Calculated properties

Formula & System & Method & Remark & Result \\
\hline
CH₃CH₂OH(ad) → CH₃CH₂O(ad) + H(ad) on Cp/Rh(111) (Cp precoverage 1.9 × 10¹⁴ cm⁻²) & 1.57 nm² cell & rev-vdW-DF2 & this method missed its lab check on clean surfaces' barriers & activation barrier from the adsorbed reactant 0.63 eV; reverse activation barrier from the separately adsorbed products 0.81 eV \\
SiCl₄* → SiCl₃* + Cl* elementary reaction on Si-terminated MnP-type RhSi ((011) facet, axes b < a < c) with an F precoverage of 10.1 per nm² & 1.58 nm² cell & rev-vdW-DF2 & this method missed its lab check on clean surfaces' barriers; the surface itself rearranges; the layer rearranges into a lower form than its reference; the layer has a lower arrangement that the search missed; the saddle has no imaginary mode on a rigid slab; counts from the reactant's rearranged layer; the top may be too high, as its layer is in a higher form than the reactant's; may include a further rebuilding of the surface; the saddle is mainly another motion than the bond's breaking & activation barrier from the adsorbed reactant 2.14 eV \\
reaction Ti(CH3)2Cp2* → Ti(CH3)Cp2* + CH3* on Si-terminated C54-TiSi2(111) precovered with 3.9 N(CH3)2 per nm² & 1.82 nm² cell & optB88-vdW//rev-vdW-DF2 & the same calculation in rev-vdW-DF2 missed its lab check on clean surfaces' barriers; the search may have missed a lower arrangement of the layer & activation barrier from the adsorbed reactant 0.84 eV; energy of the transition state relative to the gas-phase reactant 0.08 eV; energy of the transition state less that on the clean surface, both relative to the gas 0.70 eV \\
reaction Ru(Me-amd)2(CO)2* → Ru(CH3NC(CH3)NCH2)(Me-amd)(CO)2* + H* on Al-terminated RuAl(100) precovered with 2.5 CH3 per nm² & 1.61 nm² cell, Me-amd: N,N'-dimethylacetamidinate & RPBE//rev-vdW-DF2 & the barrier may be far too high, as the path may not begin at the reactant's lowest pose & activation barrier from the adsorbed reactant 1.71 eV \\